DFT results

formula, case, method, remark, result
α-cristobalite SiO2(101) with 4.9 single silanols per nm², "N atom (in Cl2H3HfN2; bonded to H, N and Hf; accepting an H bond from O) of the adsorbed product of the step O-HfCl3* + N2H4 → O-HfCl2(NHNH2)* + HCl (earlier: HfCl4 binds at O-H and loses Cl as HCl), coverage 0.61 per nm²", HSE06 ΔSCF on r2SCAN+rVV10 geometries, "its lab check passed, but had no case like this; the product may have lower forms", "N 1s BE (vs. E_vac of the adsorbate-free surface, one-point calibration to experiment) 404.71 eV"
"Si₃N₄(0001) (β phase, NH₂: 6.0 nm⁻², NH: 6.0 nm⁻²)", "surface N atom (bonded to H and Si, and to Zr of the adsorbate; accepting an H bond from N, donating an H bond to N; 0.1 Å above the adsorbate-free surface's top heavy atom) beside the adsorbed product of the step N-H* + ZrCp(NMe2)3 → N-Zr(C5H5)(NMe2)2* + HNMe2, 0.67 nm⁻² coverage", PBEsol ΔSCF on r2SCAN+rVV10 geometries, "its lab check passed, but had no case like this; the product may have lower forms", "N 1s BE (vs. E_vac of the adsorbate-free surface, one-point calibration to experiment) 400.36 eV; N 1s BE shift from the substrate signal -0.19 eV"
clean (0001) surface of ruthenium, "N atom (in C6H18N3Ti; bonded to 2 C and Ti, and to Ru of the surface; one of 2 alike) of the adsorbed product of the step Ti(NMe2)4 → Ti(NMe2)3* + NMe2*, 0.99 nm⁻² coverage", r2SCAN ΔSCF on r2SCAN+rVV10 geometries, "its lab check passed, but had no case like this; the product may have lower forms", "N 1s binding energy (referenced to the Fermi level, calibrated to one measured line) 398.48 eV"
pristine (1̄11) facet of m-HfO₂, "N atom (in C3H10NSi; bonded to H and Si, and to Hf of the surface) of reacted SiMe3(NHSiMe3) (split into C3H9Si (on O) and C3H10NSi (on Hf)), 0.76 nm⁻² coverage", PBEsol ΔSCF on r2SCAN+rVV10 geometries, "its lab check passed, but had no case like this; other products may be lower", "N 1s BE (vs. E_vac of the adsorbate-free surface, one-point calibration to experiment) 401.83 eV"